Relaxed structures from a DFT study of interstitial O near the interface of amorphous HfO2 on amorphous InGaZnO4

They can include metastable forms and reference structures, such as a clean host or a free molecule. Learned potentials proposed many of the starting structures, and made any amorphous part.

A periodic cell (Ga20Hf40In20O161Zn20), relaxed in r2SCAN:
261
Lattice="11 0 0 0 11 0 0 0 26.3517" pbc="T T T"
O 7.841 1.02 0.107
O 6.073 8.372 0.061
In 1.688 9.291 0.223
O 4.35 5.715 0.433
O 5.166 0.073 0.486
Ga 0.877 4.333 0.708
O 3.438 8.286 0.67
In 9.512 2.169 0.884
O 10.376 5.599 0.902
Zn 5.222 2.018 1.015
O 0.193 7.937 1.009
Zn 6.943 7.488 1.608
O 7.164 5.424 1.698
O 7.472 9.79 1.671
In 1.857 1.027 1.913
In 4.83 9.583 1.871
In 9.645 9.596 1.9
O 0.732 10.273 1.86
O 0.729 2.829 1.976
O 1.83 5.344 1.993
Zn 7.245 0.634 2.183
O 3.635 2.144 2.204
Ga 8.982 5.508 2.223
In 3.593 6.612 2.203
O 8.768 7.471 2.286
O 6.601 2.447 2.375
Ga 0.587 6.75 2.379
O 9.255 0.83 2.632
O 9.203 3.652 2.647
O 5.329 7.742 2.786
Zn 2.936 3.772 2.901
Zn 6.161 4.232 2.911
O 3.174 10.439 2.865
O 1.913 7.806 3.091
O 4.477 4.894 3.475
O 5.783 10.898 3.467
O 10.427 5.937 3.627
Ga 1.578 9.593 3.57
Zn 4.167 0.953 3.751
In 0.09 3.856 3.778
Zn 8.136 2.507 3.899
O 10.297 9.303 3.942
O 1.198 0.636 4.103
O 7.629 6.002 4.536
In 9.1 7.601 4.512
In 10.169 0.395 4.601
O 1.972 3.988 4.592
In 5.755 7.203 4.765
Ga 6.809 10.391 4.873
O 3.635 6.839 4.951
O 7.267 8.663 4.994
O 6.739 3.29 5.057
O 8.144 0.702 5.232
O 10.156 2.665 5.192
O 3.705 1.751 5.431
O 2.014 9.427 5.434
In 3.613 4.822 5.559
Ga 7.232 4.836 5.906
In 1.987 0.63 6.096
Zn 5.399 2.177 6.09
Ga 2.967 8.022 6.141
O 5.605 5.625 6.33
O 5.96 0.104 6.363
O 9.894 7.532 6.471
O 10.931 10.764 6.505
O 4.731 8.484 6.715
Zn 0.359 8.817 6.769
Ga 10.609 3.078 6.939
Ga 7.714 0.998 7.096
O 0.053 4.788 7.431
O 8.316 4.914 7.398
O 1.798 7.452 7.423
Ga 4.85 10.151 7.488
O 0.972 1.946 7.609
O 3.254 4.508 7.586
Ga 9.741 6.12 7.59
O 6.444 2.269 7.718
Zn 5.535 6.984 7.737
O 3.109 10.721 7.704
O 9.17 2.188 7.766
Zn 1.719 5.627 8.107
O 8.437 10.616 8.081
In 10.379 0.417 8.451
O 7.182 7.282 8.687
O 0.566 9.557 8.839
In 7.783 3.484 8.931
O 5.722 10.417 9.061
Zn 2.009 2.292 9.16
Ga 4.184 4.541 9.265
O 4.496 6.448 9.264
O 10.24 6.696 9.33
In 7.544 9.202 9.266
Ga 2.349 10.001 9.259
Zn 5.49 1.403 9.445
O 3.92 2.682 9.545
O 6.083 4.482 10.013
O 3.624 8.91 9.995
O 2.383 5.405 10.112
Ga 10.878 8.353 10.077
O 2.138 0.479 10.281
O 7.166 1.968 10.285
O 10.079 0.953 10.419
Ga 3.139 7.148 10.542
O 9.021 3.98 10.578
In 6.318 6.598 10.558
O 9.255 9.055 10.611
Ga 9.624 5.704 10.779
O 1.332 2.768 10.946
O 1.379 7.914 11.069
O 6.47 8.776 11.093
Ga 4.905 9.851 11.093
O 5.051 0.679 11.312
In 8.298 0.648 11.366
Zn 0.64 0.623 11.561
In 3.379 1.844 11.568
Ga 1.698 4.42 11.641
O 8.174 6.442 11.618
Zn 6.743 3.331 11.709
O 10.993 5.227 11.905
O 4.532 6.75 11.88
O 3.493 3.922 12.132
In 9.861 3.23 12.433
In 8.572 8.451 12.559
O 0.276 9.956 12.555
O 4.213 9.416 12.772
O 7.931 2.17 12.889
Ga 4.457 5.23 12.886
Ga 1.053 8.334 12.959
O 8.05 10.502 13.031
O 6.182 4.529 13.138
O 10.782 1.564 13.196
O 2.642 1.014 13.321
O 2.007 6.699 13.439
O 10.384 7.494 13.359
Zn 5.506 8.255 13.47
O 1.181 3.928 13.58
Zn 7.756 5.789 13.701
O 7.202 7.618 13.837
O 9.386 4.604 13.973
Zn 10.296 10.723 13.96
Hf 0.218 5.731 14.121
Zn 3.282 10.326 14.151
Hf 1.44 2.135 14.456
Hf 7.434 0.966 14.625
O 4.255 5.516 14.714
O 1.85 8.865 14.732
O 5.669 2.258 15.056
Hf 2.987 7.139 15.259
O 4.707 8.217 15.31
Hf 5.671 4.236 15.39
O 8.992 10.885 15.386
O 0.692 0.327 15.513
O 8.444 2.356 15.72
O 7.342 5.205 15.665
O 6.105 10.832 15.723
O 2.896 2.63 15.831
O 1.647 5.656 15.823
O 0.097 2.808 15.908
O 10.198 6.024 15.904
O 3.373 10.737 16.055
Hf 9.195 4.271 16.181
Hf 4.537 1.273 16.515
Hf 10.024 1.168 16.568
Hf 1.32 9.739 16.71
Hf 5.832 9.042 16.767
O 7.512 8.065 16.901
O 2.406 7.854 17.126
O 10.813 8.267 17.113
O 5.392 4.258 17.327
Hf 0.606 6.419 17.439
Hf 1.783 3.37 17.461
O 10.893 4.342 17.638
O 10.498 10.607 17.811
O 8.309 4.605 17.942
O 5.088 7.394 17.901
O 5.858 1.451 18.037
Hf 6.74 6.097 18.129
Hf 9.043 8.762 18.109
O 9.348 1.98 18.303
O 3.486 2.288 18.256
O 2.279 10.254 18.342
O 5.125 9.898 18.543
O 7.974 10.414 18.549
O 1.041 1.981 18.608
O 2.117 5.152 18.55
Hf 3.548 8.483 19.021
Hf 5.237 3.196 19.149
O 8.126 7.176 19.153
Hf 9.834 3.784 19.289
O 10.58 6.117 19.304
Hf 9.693 0.422 19.628
Hf 2.562 0.841 19.662
O 5.835 5.286 19.684
O 1.667 7.759 19.672
Hf 6.316 0.227 19.752
O 9.97 8.924 19.95
O 6.859 2.464 20.169
O 4.567 1.254 20.37
Hf 1.38 5.774 20.368
O 0.569 0.199 20.527
O 8.607 4.765 20.505
O 3.016 9.914 20.612
O 0.427 4.027 20.702
O 4.278 7.577 20.676
O 9.674 2.21 20.784
O 4.174 3.809 20.78
O 8.14 0.132 20.913
Hf 9.243 6.673 20.872
Hf 0.805 9.161 21.038
O 2.279 1.994 21.377
O 6.034 9.911 21.486
Hf 4.677 5.676 21.572
Hf 7.6 3.471 21.739
O 0.137 7.017 21.743
O 7.818 7.755 21.8
Hf 0.391 2.245 21.876
O 2.55 5.918 21.977
Hf 4.131 2.301 22.316
O 6.51 5.117 22.272
Hf 4.209 9.204 22.254
Hf 8.028 9.723 22.318
O 10.219 9.75 22.384
O 2.089 8.663 22.59
O 4.037 0.199 22.84
O 8.955 5.533 22.831
O 6.174 2.376 22.872
O 5.192 7.404 23.126
O 4.15 4.259 23.201
O 8.711 2.84 23.315
O 0.602 0.818 23.445
Hf 1.505 6.949 23.436
O 0.419 3.406 23.515
Hf 7.277 6.575 23.52
O 8.466 0.031 23.991
O 8.899 8.341 23.982
O 3.26 2.087 24.288
O 7.473 8.62 24.27
Hf 9.683 4.389 24.394
Hf 10.365 10.404 24.356
O 3.951 9.231 24.499
O 6.109 0.224 24.595
Hf 7.277 1.942 24.587
O 0.039 6.055 24.599
O 2.943 6.33 24.67
O 0.533 8.664 24.84
Hf 4.103 0.203 24.873
O 5.875 5.764 24.879
Hf 1.199 2.047 24.993
Hf 4.019 4.321 25.171
O 8.45 6.102 25.309
Hf 4.573 7.379 25.326
O 5.561 3.005 25.714
O 8.255 3.477 25.687
Hf 10.021 7.33 25.791
O 10.757 0.807 25.876
O 10.761 3.336 25.921
Hf 7.24 10.081 25.949
O 2.272 3.676 26.007
O 2.356 0.361 26.111
O 9.269 9.39 26.145
Zn 6.918 4.811 26.235

A periodic cell (Ga20Hf40In20O161Zn20), relaxed in r2SCAN:
261
Lattice="11 0 0 0 11 0 0 0 26.3517" pbc="T T T"
O 7.839 0.977 0.044
Zn 6.576 5.36 0.126
O 6.057 8.309 0.129
In 1.771 9.322 0.175
O 5.245 10.994 0.448
O 4.508 5.451 0.514
Ga 0.912 4.314 0.721
O 3.445 8.193 0.655
In 9.588 2.091 0.911
O 10.441 5.598 0.936
Zn 5.246 1.97 1.018
O 0.282 7.953 1.085
O 7.647 9.722 1.568
Zn 7.071 7.671 1.753
In 4.808 9.531 1.814
O 0.783 10.281 1.813
In 1.901 1.033 1.907
O 7.224 5.509 1.883
In 9.747 9.568 1.853
Zn 7.268 0.568 2.043
O 0.74 2.816 1.972
O 1.909 5.334 1.975
O 3.673 2.126 2.223
In 3.7 6.55 2.196
Ga 9.054 5.495 2.275
O 8.906 7.477 2.327
O 6.622 2.4 2.355
Ga 0.695 6.743 2.441
O 9.277 0.801 2.63
O 9.249 3.647 2.713
O 5.369 7.749 2.819
O 3.205 10.424 2.834
Zn 3.003 3.758 2.918
Zn 6.222 4.178 2.95
O 2.022 7.794 3.13
O 5.854 10.846 3.389
O 4.539 4.871 3.505
Ga 1.612 9.579 3.573
Zn 4.237 0.904 3.73
O 10.52 5.919 3.657
In 0.137 3.826 3.809
Zn 8.153 2.437 3.856
O 10.422 9.301 3.93
O 1.248 0.621 4.088
In 9.198 7.612 4.537
In 10.223 0.384 4.603
O 2.029 3.981 4.595
O 7.723 6.031 4.615
In 5.831 7.196 4.793
Ga 6.862 10.394 4.829
O 7.348 8.675 4.949
O 6.787 3.292 5.028
O 3.711 6.819 4.977
O 8.191 0.705 5.212
O 10.247 2.616 5.222
O 3.763 1.713 5.406
O 2.088 9.43 5.438
In 3.67 4.811 5.575
Ga 7.294 4.816 5.92
In 2.038 0.62 6.09
Zn 5.448 2.171 6.069
Ga 3.03 8.017 6.137
O 6.007 0.095 6.325
O 5.663 5.593 6.35
O 9.962 7.53 6.497
O 10.985 10.746 6.504
O 4.801 8.476 6.713
Zn 0.431 8.809 6.79
Ga 10.664 3.058 6.962
Ga 7.758 0.984 7.083
O 0.104 4.774 7.437
O 8.37 4.893 7.418
O 1.866 7.447 7.428
Ga 4.903 10.152 7.469
O 1.023 1.921 7.622
O 3.295 4.486 7.596
Ga 9.79 6.103 7.598
O 6.488 2.257 7.701
Zn 5.571 6.963 7.745
O 3.162 10.718 7.707
O 9.213 2.169 7.773
Zn 1.768 5.621 8.109
O 8.477 10.591 8.055
In 10.416 0.396 8.449
O 7.215 7.274 8.697
O 0.611 9.543 8.845
In 7.82 3.463 8.936
O 5.767 10.419 9.045
Zn 2.049 2.275 9.172
Ga 4.221 4.526 9.273
O 4.525 6.435 9.269
O 10.277 6.684 9.338
In 7.577 9.198 9.263
Ga 2.396 9.995 9.258
Zn 5.519 1.39 9.447
O 3.957 2.668 9.56
O 6.114 4.471 10.018
O 3.663 8.9 9.997
O 2.41 5.397 10.118
Ga 10.911 8.343 10.083
O 2.172 0.462 10.294
O 7.194 1.954 10.286
O 10.106 0.928 10.416
Ga 3.164 7.141 10.545
O 9.046 3.969 10.586
In 6.343 6.593 10.562
O 9.284 9.041 10.61
Ga 9.646 5.696 10.782
O 1.358 2.752 10.949
O 1.408 7.91 11.082
O 6.501 8.778 11.095
Ga 4.929 9.84 11.109
O 5.08 0.666 11.317
In 8.328 0.643 11.376
Zn 0.663 0.601 11.565
In 3.405 1.829 11.583
Ga 1.714 4.407 11.641
O 8.194 6.432 11.621
Zn 6.761 3.324 11.71
O 0.013 5.221 11.909
O 4.553 6.747 11.884
O 3.507 3.911 12.141
In 9.877 3.227 12.443
In 8.586 8.442 12.558
O 0.285 9.948 12.575
O 4.223 9.407 12.778
O 7.94 2.164 12.897
Ga 4.468 5.225 12.885
Ga 1.059 8.324 12.97
O 8.107 10.499 13.049
O 6.192 4.526 13.138
O 10.785 1.55 13.19
O 2.652 0.998 13.328
O 10.393 7.479 13.361
O 2.013 6.688 13.457
Zn 5.509 8.236 13.479
O 1.183 3.91 13.577
Zn 7.767 5.784 13.697
O 7.211 7.613 13.834
O 9.391 4.597 13.979
Zn 10.271 10.722 13.962
Hf 0.225 5.714 14.128
Zn 3.291 10.307 14.164
Hf 1.436 2.115 14.454
Hf 7.447 0.978 14.643
O 4.257 5.516 14.712
O 1.843 8.852 14.746
O 5.674 2.267 15.056
Hf 2.98 7.12 15.275
O 4.69 8.217 15.307
Hf 5.675 4.242 15.389
O 8.999 10.909 15.418
O 0.682 0.325 15.536
O 8.447 2.368 15.745
O 7.344 5.212 15.659
O 6.105 10.84 15.715
O 2.889 2.635 15.817
O 1.639 5.63 15.839
O 0.103 2.82 15.905
O 10.194 6.025 15.905
O 3.38 10.729 16.062
Hf 9.18 4.284 16.195
Hf 4.522 1.284 16.503
Hf 10.035 1.187 16.612
Hf 1.272 9.715 16.703
Hf 5.8 9.062 16.764
O 7.485 8.085 16.917
O 2.372 7.838 17.133
O 10.777 8.261 17.131
O 5.376 4.289 17.322
Hf 1.749 3.369 17.438
Hf 0.58 6.409 17.454
O 10.852 4.334 17.654
O 10.427 10.598 17.848
O 5.055 7.41 17.887
O 5.83 1.476 18.025
O 8.281 4.64 17.959
Hf 6.715 6.126 18.141
Hf 9.011 8.772 18.13
O 3.45 2.304 18.238
O 9.312 2.005 18.332
O 2.219 10.233 18.33
O 1.009 1.913 18.519
O 2.084 5.153 18.546
O 5.069 9.923 18.526
O 7.924 10.415 18.587
Hf 3.511 8.489 18.998
Hf 5.195 3.231 19.134
O 8.089 7.192 19.181
Hf 9.77 3.828 19.319
O 10.559 6.108 19.326
Hf 2.522 0.842 19.611
Hf 6.264 0.253 19.749
Hf 9.59 0.447 19.655
O 5.814 5.308 19.689
O 1.624 7.763 19.678
O 9.943 8.867 19.981
O 6.809 2.519 20.156
O 4.515 1.283 20.334
Hf 1.367 5.756 20.378
O 0.434 0.176 20.589
O 8.59 4.811 20.574
O 4.219 7.581 20.626
O 2.938 9.937 20.603
O 4.1 3.866 20.743
O 0.416 4.004 20.671
O 9.596 2.245 20.821
Hf 9.239 6.737 20.908
O 8.056 0.171 20.951
Hf 0.753 9.12 21.029
O 2.218 1.989 21.283
O 5.931 9.92 21.426
Hf 4.655 5.736 21.565
Hf 0.345 2.217 21.838
Hf 7.504 3.52 21.76
O 0.157 7.013 21.756
O 7.834 7.821 21.848
O 2.531 5.923 22
Hf 4.054 2.351 22.245
O 6.491 5.201 22.279
Hf 4.12 9.28 22.254
Hf 7.819 9.771 22.412
O 2.044 8.694 22.6
O 10.021 9.51 22.555
O 4.019 0.262 22.825
O 6.095 2.357 22.813
O 8.982 5.691 22.878
O 4.996 7.454 23.056
O 4.147 4.284 23.192
O 0.505 0.804 23.413
O 8.548 2.986 23.424
O 0.317 3.401 23.464
Hf 1.528 6.962 23.456
Hf 7.27 6.689 23.556
O 8.491 0.085 23.998
O 3 2.111 24.064
O 7.252 8.69 24.14
Hf 10.353 10.387 24.349
Hf 9.711 4.445 24.367
O 6.116 0.131 24.46
O 3.911 9.357 24.535
Hf 7.149 1.885 24.582
O 0.1 6.026 24.614
O 5.812 5.908 24.814
O 2.946 6.345 24.767
Hf 4.126 0.435 24.851
O 0.595 8.618 24.872
Hf 1.143 2.05 24.956
Hf 3.982 4.302 25.153
Hf 4.552 7.529 25.206
O 8.478 6.263 25.307
O 5.066 2.462 25.501
O 7.146 3.599 25.776
Hf 7.229 9.959 25.803
O 10.762 0.772 25.912
O 10.795 3.36 25.901
Hf 10.153 7.266 25.894
O 9.28 9.209 25.917
O 8.578 3.6 25.986
O 2.27 3.658 25.976
O 2.389 0.43 26.099

A periodic cell (Ga20Hf40In20O161Zn20, net moment 2 μB), relaxed in r2SCAN:
261
Lattice="11 0 0 0 11 0 0 0 26.3517" pbc="T T T"
O 7.792 1.043 0.065
O 6.001 8.37 0.17
In 1.714 9.333 0.269
O 5.142 0.071 0.451
O 4.356 5.732 0.458
Ga 0.891 4.38 0.688
O 3.415 8.249 0.726
In 9.457 2.18 0.842
O 10.414 5.641 0.915
Zn 5.229 2.027 0.981
O 0.117 8.028 0.99
O 7.483 9.792 1.614
O 7.166 5.445 1.698
Zn 6.965 7.529 1.651
In 1.874 1.069 1.917
O 1.918 5.467 1.883
In 4.847 9.59 1.858
In 9.63 9.612 1.861
O 0.716 10.34 1.853
O 0.864 2.945 2.022
Zn 7.236 0.631 2.102
O 3.669 2.156 2.2
Ga 8.994 5.532 2.218
O 6.625 2.467 2.33
Ga 0.552 6.774 2.293
O 8.769 7.484 2.346
In 3.558 6.726 2.464
O 9.239 0.875 2.622
O 9.222 3.669 2.62
Zn 2.899 3.795 2.84
Zn 6.152 4.236 2.897
O 5.355 7.782 2.855
O 3.168 10.438 2.854
O 1.812 7.851 3.117
O 4.465 4.888 3.448
O 5.798 10.92 3.439
O 10.452 5.95 3.611
Ga 1.522 9.646 3.574
Zn 4.17 0.957 3.739
Zn 8.12 2.505 3.837
In 0.084 3.889 3.796
O 10.313 9.355 3.925
O 1.202 0.667 4.106
In 9.148 7.626 4.518
In 10.167 0.432 4.595
O 1.983 4.067 4.562
O 7.66 6.034 4.574
In 5.823 7.258 4.823
Ga 6.83 10.427 4.844
O 3.656 6.857 4.879
O 6.736 3.309 5.027
O 7.327 8.715 5.012
O 8.149 0.738 5.228
O 10.177 2.679 5.201
O 3.708 1.765 5.421
O 2.023 9.451 5.43
In 3.642 4.819 5.536
Ga 7.243 4.837 5.902
In 1.997 0.641 6.099
Zn 5.41 2.18 6.075
Ga 2.972 8.027 6.09
O 5.96 0.112 6.339
O 5.609 5.639 6.318
O 9.919 7.538 6.481
O 10.938 10.774 6.501
O 4.746 8.471 6.68
Zn 0.381 8.826 6.773
Ga 10.618 3.08 6.949
Ga 7.724 1.001 7.093
O 0.063 4.79 7.436
O 8.322 4.91 7.401
O 1.829 7.441 7.384
Ga 4.863 10.145 7.462
O 0.985 1.949 7.612
O 3.284 4.516 7.568
Ga 9.748 6.119 7.591
O 6.452 2.272 7.707
O 3.123 10.711 7.697
O 9.181 2.187 7.773
Zn 5.524 6.977 7.75
Zn 1.74 5.623 8.086
O 8.442 10.615 8.075
In 10.386 0.409 8.449
O 7.18 7.279 8.682
O 0.58 9.539 8.832
In 7.79 3.478 8.934
O 5.728 10.405 9.038
Zn 2.011 2.282 9.169
Ga 4.191 4.53 9.263
O 4.501 6.439 9.274
O 10.243 6.688 9.334
In 7.549 9.198 9.26
Ga 2.364 9.992 9.252
Zn 5.496 1.39 9.439
O 3.925 2.673 9.541
O 6.091 4.475 10.013
O 3.628 8.896 9.996
O 2.389 5.392 10.107
Ga 10.884 8.344 10.078
O 2.14 0.466 10.278
O 7.172 1.954 10.283
O 10.091 0.936 10.419
O 9.019 3.968 10.591
In 6.328 6.592 10.561
Ga 3.143 7.134 10.55
O 9.261 9.048 10.608
Ga 9.631 5.692 10.783
O 1.339 2.756 10.953
O 1.382 7.899 11.073
O 6.476 8.77 11.088
Ga 4.907 9.835 11.096
O 5.05 0.662 11.298
In 8.309 0.638 11.37
Zn 0.647 0.597 11.566
In 3.383 1.832 11.569
Ga 1.706 4.411 11.644
O 8.183 6.436 11.619
Zn 6.765 3.324 11.711
O -0.001 5.212 11.909
O 4.54 6.737 11.886
O 3.5 3.911 12.133
In 9.876 3.217 12.443
In 8.586 8.44 12.562
O 0.27 9.932 12.56
O 4.222 9.401 12.775
O 7.941 2.156 12.893
Ga 4.472 5.212 12.888
Ga 1.055 8.312 12.965
O 8.069 10.491 13.037
O 6.196 4.516 13.144
O 10.789 1.543 13.196
O 2.643 0.993 13.316
O 2.011 6.675 13.439
O 10.389 7.472 13.372
Zn 5.515 8.238 13.471
O 1.182 3.906 13.583
Zn 7.769 5.777 13.716
O 7.213 7.607 13.84
O 9.393 4.586 13.985
Zn 10.297 10.71 13.97
Hf 0.225 5.708 14.134
Zn 3.29 10.31 14.154
Hf 1.444 2.111 14.461
Hf 7.449 0.954 14.636
O 4.265 5.496 14.717
O 1.858 8.844 14.728
O 5.683 2.245 15.07
Hf 2.997 7.116 15.257
O 4.718 8.197 15.311
Hf 5.681 4.221 15.404
O 9.001 10.872 15.402
O 0.696 0.306 15.521
O 8.456 2.338 15.735
O 7.355 5.184 15.678
O 6.117 10.812 15.723
O 2.905 2.61 15.826
O 1.655 5.633 15.828
O 0.106 2.789 15.915
O 10.208 5.995 15.921
O 3.379 10.719 16.055
Hf 9.204 4.248 16.201
Hf 4.548 1.249 16.521
Hf 10.035 1.147 16.598
Hf 1.318 9.711 16.704
Hf 5.857 9.018 16.76
O 7.534 8.034 16.906
O 2.423 7.832 17.118
O 10.828 8.236 17.114
O 5.398 4.259 17.34
Hf 1.785 3.341 17.457
Hf 0.618 6.39 17.456
O 10.89 4.307 17.662
O 10.488 10.569 17.825
O 5.109 7.37 17.896
O 5.87 1.436 18.042
O 8.313 4.582 17.968
Hf 6.764 6.08 18.148
Hf 9.06 8.737 18.116
O 9.34 1.946 18.324
O 3.491 2.264 18.25
O 2.273 10.223 18.337
O 5.13 9.883 18.522
O 1.048 1.924 18.574
O 2.123 5.119 18.55
O 7.971 10.378 18.567
Hf 3.57 8.462 18.986
Hf 5.245 3.182 19.147
O 8.137 7.161 19.176
Hf 9.824 3.756 19.317
O 10.592 6.094 19.323
Hf 2.558 0.821 19.645
O 1.691 7.716 19.641
Hf 9.664 0.377 19.666
O 5.892 5.262 19.722
Hf 6.325 0.205 19.763
O 10.003 8.865 19.948
O 6.865 2.479 20.178
O 4.568 1.244 20.364
Hf 1.385 5.732 20.374
O 0.558 0.153 20.542
O 8.65 4.775 20.56
O 4.284 7.572 20.641
O 3.01 9.891 20.592
O 0.436 3.992 20.707
O 9.703 2.157 20.776
O 4.172 3.811 20.76
Hf 9.265 6.706 20.91
O 8.111 0.083 20.95
Hf 0.857 9.108 20.98
O 2.267 1.977 21.349
O 5.978 9.906 21.469
Hf 4.677 5.713 21.576
Hf 7.509 3.566 21.745
O 0.178 7.014 21.737
O 7.8 7.779 21.814
Hf 0.385 2.206 21.881
O 2.549 5.912 21.989
Hf 4.182 9.204 22.246
Hf 4.117 2.297 22.276
O 6.496 5.216 22.365
O 10.224 9.741 22.366
Hf 7.893 9.705 22.453
O 2.097 8.658 22.568
O 3.986 0.207 22.827
O 6.139 2.418 22.864
O 8.953 5.654 22.874
O 5.003 7.324 23.098
O 4.131 4.267 23.155
O 8.683 2.918 23.252
Hf 1.538 6.952 23.444
O 0.589 0.813 23.457
O 0.384 3.401 23.513
Hf 7.269 6.762 23.573
O 9.32 8.459 23.85
O 8.445 0.099 23.997
O 6.908 8.784 24.141
O 3.256 2.142 24.27
Hf 9.701 4.425 24.337
Hf 10.336 10.366 24.371
O 3.9 9.275 24.52
O 6.05 0.348 24.572
Hf 7.287 1.971 24.556
O 0.077 6.05 24.585
O 2.939 6.315 24.744
Hf 4.067 0.259 24.856
O 0.674 8.731 24.879
Hf 1.16 2.047 25.01
O 5.796 5.816 24.988
Hf 3.992 4.296 25.086
O 8.416 6.268 25.315
Hf 4.544 7.479 25.3
O 8.269 3.542 25.637
O 5.562 3.079 25.719
Hf 10.053 7.429 25.672
Hf 7.152 10.043 25.83
O 10.718 0.817 25.886
O 10.751 3.354 25.942
O 2.264 3.695 25.982
O 2.342 0.436 26.12
O 9.21 9.401 26.083
Zn 6.953 4.832 26.23
